Computed values

Na3Li3Sc2F12 (space group Ia-3d), at 300 K
functional: DFT (r2SCAN)
median free path (heat carriers): 6.4 nm
median speed (heat carriers): 2.6 km/s
median lifetime (heat carriers): 2.3 ps

orthorhombic Pd₃Sr₂P₃ (space group Immm, no. 71)
functional: DFT (r2SCAN)
nearest neighbours (P–P): 2.26 Å
nearest neighbours (Pd–P): 2.41 Å
nearest neighbours (Sr–Pd): 3.14 Å
nearest neighbours (Sr–P): 3.18 Å

monoclinic indium(II) selenide (space group C2/m, no. 12)
functional: HSE06 + spin-orbit coupling
undoped Seebeck coefficient (900 K): -206 μV/K

jeppeite (potassium hexatitanate)
functional: DFT (r2SCAN)
highest polar longitudinal frequency: 955 cm-1